formula  space group  case  functional  ΔH_f [eV atom⁻¹]
Ba2SrO3  C2/m  C2 order  HSE  -2.65